DFT results

With r2SCAN+rVV10, we obtain for I4/mcm Cr5B3(112) on P63mc ZnS(10-10) [4H polytype] a minimum distance across the interface d$_{min}$ of 2.28 angstrom and an interface dipole (ID) of -0.51 eV.

With r2SCAN+rVV10, we obtain for AgCoO$_{2}$(0001) with a NbGa$_{3}$(101) overlayer a minimum distance across the interface d$_{min}$ of 1.90 angstrom and an interface dipole (ID) of 0.30 eV.

Calculations on MoSe$_{2}$(0001) with a Nb(110) overlayer with r2SCAN+rVV10 yield a minimum distance across the interface d$_{min}$ of 2.60 angstrom and an interface dipole (ID) of 0.06 eV.

With r2SCAN+rVV10, we obtain for Fm-3m LuS(100) on Fm-3m GeTe(100) a minimum distance across the interface d$_{min}$ of 2.90 angstrom and an interface dipole (ID) of -1.57 eV.

With r2SCAN+rVV10, we obtain for ZnSe(100) with a TbHg(100) overlayer a minimum distance across the interface d$_{min}$ of 2.72 angstrom and an interface dipole (ID) of -2.42 eV.

Calculations on BeO(0001)A with a LaRh$_{2}$(111) overlayer with r2SCAN+rVV10 yield a minimum distance across the interface d$_{min}$ of 2.18 angstrom and an interface dipole (ID) of 0.48 eV.

With r2SCAN+rVV10, we obtain for Pmmn RuB2(001) on C2/m In2Si2O7(110) a minimum distance across the interface d$_{min}$ of 2.01 angstrom and an interface dipole (ID) of -1.65 eV.

Calculations on ZnSnP$_{2}$(100) with a CuBr(100) overlayer, fit 2 with r2SCAN+rVV10 yield a closest atomic contact across the interface of 2.16 angstrom.

Calculations on ZrOS(110) with an YPd$_{3}$(110) overlayer with r2SCAN+rVV10 yield a minimum distance across the interface d$_{min}$ of 2.35 angstrom and an interface dipole (ID) of -0.08 eV.

With r2SCAN+rVV10, we obtain for Fm-3m Pt(111) on P312 SrGeTeO6(0001) a minimum distance across the interface d$_{min}$ of 3.16 angstrom and an interface dipole (ID) of 1.35 eV.

With r2SCAN+rVV10, we obtain for InGaO$_{3}$(0001) with a PrB$_{6}$(111) overlayer a minimum distance across the interface d$_{min}$ of 1.47 angstrom and an interface dipole (ID) of -0.20 eV.

With r2SCAN+rVV10, we obtain for trigonal GeO$_{2}$(10-10) with a PdGe(011) overlayer a minimum distance across the interface d$_{min}$ of 1.75 angstrom.